Computed values

| compound | space group | functional | remark | result |
|---|---|---|---|---|
| Mg3Zn3S5Se | No. 156 | DFT-PBEsol | - | elastic constant C13 41.45 GPa; elastic constant C33 114.5 GPa; elastic constant C44 17.75 GPa; Poisson's ratio (Voigt–Reuss–Hill average) 0.341; longitudinal sound speed in the polycrystalline material 5.373 km/s; shear sound speed (polycrystalline) 2.638 km/s |
| LaEu3Fe4C4 | No. 107 | DFT-PBEsol | - | elastic constant C13 27.54 GPa; elastic constant C33 63.78 GPa; elastic constant C44 14.53 GPa; largest local magnetic moment (spin contribution) 6.792 μB; Poisson's ratio (Voigt–Reuss–Hill average) 0.246; longitudinal sound speed in the polycrystalline material 3.825 km/s |
| ScAuO2 | No. 166 | DFT-PBEsol | - | elastic constant C13 118.8 GPa; elastic constant C33 388.4 GPa; elastic constant C44 18.70 GPa; Poisson's ratio (Voigt–Reuss–Hill average) 0.367; longitudinal sound speed in the polycrystalline material 4.992 km/s; shear sound speed (polycrystalline) 2.285 km/s |
| Mg2Cd3ZnTe6 | P-4m2 | DFT-PBEsol | - | elastic constant C13 34.74 GPa; elastic constant C33 52.57 GPa; elastic constant C44 18.96 GPa; Poisson's ratio (Voigt–Reuss–Hill average) 0.344; longitudinal sound speed in the polycrystalline material 3.406 km/s; shear sound speed (polycrystalline) 1.661 km/s |
| NaGeP | No. 160 | N12 | - | elastic constant C13 15.19 GPa; elastic constant C33 63.85 GPa; elastic constant C44 16.43 GPa; Poisson's ratio (Voigt–Reuss–Hill average) 0.226; longitudinal sound speed in the polycrystalline material 4.912 km/s; shear sound speed (polycrystalline) 2.922 km/s |
| VCrC | No. 156 | DFT-HSE06 | - | elastic constant C13 141.6 GPa; elastic constant C33 547.0 GPa; elastic constant C44 112.3 GPa; Poisson's ratio (Voigt–Reuss–Hill average) 0.254; longitudinal sound speed in the polycrystalline material 8.748 km/s; shear sound speed (polycrystalline) 5.022 km/s |
| Hf2Mn | I4/mmm | DFT-PBEsol | - | elastic constant C13 88.45 GPa; elastic constant C33 212.2 GPa; elastic constant C44 13.82 GPa; Poisson's ratio (Voigt–Reuss–Hill average) 0.390; longitudinal sound speed in the polycrystalline material 3.683 km/s; shear sound speed (polycrystalline) 1.562 km/s |
| Ti2TaBi | P4/mmm | HSE12s | - | elastic constant C13 86.93 GPa; elastic constant C33 268.9 GPa; elastic constant C44 76.94 GPa; Poisson's ratio (Voigt–Reuss–Hill average) 0.275; longitudinal sound speed in the polycrystalline material 4.726 km/s; shear sound speed (polycrystalline) 2.633 km/s |
| Ru2AgNi | No. 99 | DFT-PBEsol | - | elastic constant C13 174.7 GPa; elastic constant C33 278.3 GPa; elastic constant C44 115.7 GPa; free-carrier plasma energy averaged over all directions 5.795 eV; in-plane Drude plasma frequency 6.367 eV; free-carrier plasma energy in the c direction 4.433 eV |
| RuIrGeSi | P4mm | DFT-PBEsol | - | elastic constant C13 193.6 GPa; elastic constant C33 320.9 GPa; elastic constant C44 36.02 GPa; free-carrier plasma energy averaged over all directions 5.879 eV; in-plane Drude plasma frequency 6.127 eV; free-carrier plasma energy in the c direction 5.349 eV |
| CuInI4 | No. 82 | DFT-PBEsol | - | elastic constant C13 8.28 GPa; elastic constant C33 19.35 GPa; elastic constant C44 9.84 GPa; Poisson's ratio (Voigt–Reuss–Hill average) 0.211; longitudinal sound speed in the polycrystalline material 1.835 km/s; shear sound speed (polycrystalline) 1.110 km/s |
| ordered Mg0.25Cd0.75Se0.25Te0.75 | No. 160 | GAM | - | elastic constant C13 18.66 GPa; elastic constant C33 54.69 GPa; elastic constant C44 11.60 GPa; Poisson's ratio (Voigt–Reuss–Hill average) 0.311; longitudinal sound speed in the polycrystalline material 3.196 km/s; shear sound speed (polycrystalline) 1.674 km/s |
| Ga4Al2As3P3 | P3m1 | DFT-PBEsol | - | elastic constant C13 34.75 GPa; elastic constant C33 169.3 GPa; elastic constant C44 36.14 GPa; Poisson's ratio (Voigt–Reuss–Hill average) 0.256; Vickers hardness (empirical model) 6.795 GPa; longitudinal sound speed in the polycrystalline material 5.713 km/s |
| V2In | No. 139 | DFT-r2SCAN | - | elastic constant C13 91.92 GPa; elastic constant C33 215.4 GPa; elastic constant C44 111.5 GPa; Poisson's ratio (Voigt–Reuss–Hill average) 0.238; longitudinal sound speed in the polycrystalline material 5.952 km/s; shear sound speed (polycrystalline) 3.488 km/s |
| Cs2SiCl4Br2 | I4/mmm | DFT (LDA) | - | elastic constant C13 14.21 GPa; elastic constant C33 23.55 GPa; elastic constant C44 12.13 GPa; Poisson's ratio (Voigt–Reuss–Hill average) 0.282; longitudinal sound speed in the polycrystalline material 2.828 km/s; shear sound speed (polycrystalline) 1.558 km/s |
| SrLa2ZrO6 | No. 146 | DFT-r2SCAN | - | elastic constant C13 66.64 GPa; elastic constant C33 118.4 GPa; elastic constant C44 46.83 GPa; Poisson's ratio (Voigt–Reuss–Hill average) 0.309; longitudinal sound speed in the polycrystalline material 5.520 km/s; shear sound speed (polycrystalline) 2.904 km/s |
| Cs2MgSiTe4 | No. 121 | DFT-PBEsol | - | elastic constant C13 7.38 GPa; elastic constant C33 50.38 GPa; elastic constant C44 7.31 GPa; Poisson's ratio (Voigt–Reuss–Hill average) 0.292; longitudinal sound speed in the polycrystalline material 2.466 km/s; shear sound speed (polycrystalline) 1.337 km/s |
| YNbN2 | No. 166 | DFT-PBEsol | - | elastic constant C13 168.3 GPa; elastic constant C33 429.3 GPa; elastic constant C44 184.2 GPa; free-carrier plasma energy averaged over all directions 5.521 eV; in-plane Drude plasma frequency 5.994 eV; free-carrier plasma energy in the c direction 4.427 eV |
| Lu5YO9 | No. 157 | DFT-PBEsol | - | elastic constant C13 109.2 GPa; elastic constant C33 196.3 GPa; elastic constant C44 88.07 GPa; Poisson's ratio (Voigt–Reuss–Hill average) 0.363; longitudinal sound speed in the polycrystalline material 4.822 km/s; shear sound speed (polycrystalline) 2.239 km/s |
| HfAlC2 | No. 123 | DFT-PBEsol | - | elastic constant C13 111.8 GPa; elastic constant C33 361.6 GPa; elastic constant C44 86.20 GPa; free-carrier plasma energy averaged over all directions 5.564 eV; in-plane Drude plasma frequency 4.796 eV; free-carrier plasma energy in the c direction 6.847 eV |
| BaAg2Ga | No. 166 | DFT-HSE06 | - | elastic constant C13 17.48 GPa; elastic constant C33 59.93 GPa; elastic constant C44 9.07 GPa; Poisson's ratio (Voigt–Reuss–Hill average) 0.313; longitudinal sound speed in the polycrystalline material 3.095 km/s; shear sound speed (polycrystalline) 1.616 km/s |
| MgLaMn2Al | No. 119 | DFT-r2SCAN | doubtful: it relaxed to a cell whose proportions differ from the given one's by over 8% | elastic constant C13 40.64 GPa; elastic constant C33 73.14 GPa; elastic constant C44 33.96 GPa; largest local magnetic moment (spin contribution) 4.002 μB; Poisson's ratio (Voigt–Reuss–Hill average) 0.340; longitudinal sound speed in the polycrystalline material 4.013 km/s |
| NaAg2AlCl6 | R3 | DFT-PBEsol | - | elastic constant C13 23.83 GPa; elastic constant C33 40.33 GPa; elastic constant C44 9.98 GPa; Poisson's ratio (Voigt–Reuss–Hill average) 0.368; longitudinal sound speed in the polycrystalline material 3.615 km/s; shear sound speed (polycrystalline) 1.649 km/s |
| delafossite PtCoO2 | - | DFT-PBEsol | - | elastic constant C13 178.5 GPa; elastic constant C33 667.7 GPa; elastic constant C44 83.34 GPa; Poisson's ratio (Voigt–Reuss–Hill average) 0.324; longitudinal sound speed in the polycrystalline material 5.911 km/s; shear sound speed (polycrystalline) 3.019 km/s |
| ZrSn2S2Se4 | No. 156 | rVV10 | - | elastic constant C13 15.64 GPa; elastic constant C33 35.80 GPa; elastic constant C44 8.31 GPa; Poisson's ratio (Voigt–Reuss–Hill average) 0.274 |
| BaMgBiBr | No. 166 | DFT-PBEsol | - | elastic constant C13 22.03 GPa; elastic constant C33 38.29 GPa; elastic constant C44 21.03 GPa; Poisson's ratio (Voigt–Reuss–Hill average) 0.279; longitudinal sound speed in the polycrystalline material 3.086 km/s; shear sound speed (polycrystalline) 1.708 km/s |
| Mg2SnSe4 | No. 121 | DFT-PBEsol | - | elastic constant C13 23.75 GPa; elastic constant C33 34.71 GPa; elastic constant C44 19.51 GPa; Poisson's ratio (Voigt–Reuss–Hill average) 0.307; longitudinal sound speed in the polycrystalline material 3.088 km/s; shear sound speed (polycrystalline) 1.628 km/s |
| Pb3Mg2S3Se2 | No. 160 | DFT-PBEsol | - | elastic constant C13 46.61 GPa; elastic constant C33 99.09 GPa; elastic constant C44 42.32 GPa; Poisson's ratio (Voigt–Reuss–Hill average) 0.283; longitudinal sound speed in the polycrystalline material 3.992 km/s; shear sound speed (polycrystalline) 2.197 km/s |
| Mg2CuAlSe4 | No. 121 | DFT-PBEsol | - | elastic constant C13 49.79 GPa; elastic constant C33 78.03 GPa; elastic constant C44 24.91 GPa; Poisson's ratio (Voigt–Reuss–Hill average) 0.348; longitudinal sound speed in the polycrystalline material 4.590 km/s; shear sound speed (polycrystalline) 2.214 km/s |
| ordered Mg0.75Zn0.25Se0.25Te0.75 | No. 160 | DFT-PBEsol | - | elastic constant C13 27.47 GPa; elastic constant C33 70.53 GPa; elastic constant C44 11.58 GPa; Poisson's ratio (Voigt–Reuss–Hill average) 0.344; longitudinal sound speed in the polycrystalline material 3.822 km/s; shear sound speed (polycrystalline) 1.865 km/s |
| Hf2CrMn3 | No. 166 | DFT-PBEsol | - | elastic constant C13 158.0 GPa; elastic constant C33 319.4 GPa; elastic constant C44 61.46 GPa; largest local magnetic moment (spin contribution) 0.874 μB; Poisson's ratio (Voigt–Reuss–Hill average) 0.348; longitudinal sound speed in the polycrystalline material 5.010 km/s |
| SrGeSSe | No. 123 | DFT-PBEsol | - | elastic constant C13 16.97 GPa; elastic constant C33 152.8 GPa; elastic constant C44 17.12 GPa; Poisson's ratio (Voigt–Reuss–Hill average) 0.267; longitudinal sound speed in the polycrystalline material 4.654 km/s; shear sound speed (polycrystalline) 2.623 km/s |